First-principles data

LuNiGe2 in #63 / r²SCAN, for the best-conducting or the mean polarisation / energy of the first plasmon for the polarisation of highest conductivity or averaged over polarisations: 17.10 eV
chalcopyrite ZnGeAs2 in #122, start: r²SCAN / GW (G₀W₀@r²SCAN) / theoretical Eg: 1.02 eV; vs expt.: band gap 1.15 eV (chalcopyrite, 300 K)
Ag2PtO3 in #12 / HSE06 / theoretical minimum direct energy gap: 1.42 eV / density: 9.15 g/cm³ / decomposition energy ΔEd (compound minus competing phases): 56 meV per atom
CaYS2 in R-3m / r²SCAN+rVV10 / magnetic moment: 0.00 μB per atom
Y2AsI2 in P-3m1 / PBEsol / λ × mean-squared phonon energy: 61 meV² / logarithmic average phonon frequency ω_log: 14.5 meV
PdP4S5 in #11 / r²SCAN, of the electrons alone, at long wavelengths / birefringence: 0.324 / n: 2.503
WSi2N4 in #194 / r²SCAN / density: 6.71 g/cm³ / decomposition energy ΔEd (compound minus competing phases): -74 meV per atom / cohesive energy per atom: 6.32 eV per atom
BiAsF6 in #146 / vdW-DF-cx / magnetic moment: 0.00 μB per atom
KMgBi in P4/nmm / r²SCAN+rVV10 / VB1–VB2 splitting at the VBM: 0.00 eV / smallest splitting between the lowest and next conduction bands near the conduction band minimum: 0.55 eV / smallest energy separation to the next band among states near the valence band maximum: 0.00 eV / average effective mass of the heavier carrier: 0.53 m_0 / electron–hole directional contrast: 8.3
Tl2MgI2Cl2 in #139 / DD-r²SCANH with spin-orbit coupling / theoretical Eg: 4.20 eV
KSbH2 in #5 / r²SCAN+rVV10 / density: 2.83 g/cm³ / decomposition energy ΔEd (compound minus competing phases): 119 meV per atom / cohesive energy per atom: 2.26 eV per atom
NiSi2P3 in Cc / PBEsol / fully quasi-harmonic average linear thermal expansivity at 300 K using the PBEsol functional: 3.0 ppm/°C / degree of compensation of positive thermal expansion by NTE modes at T = 300 K, calculated with PBEsol: 44 %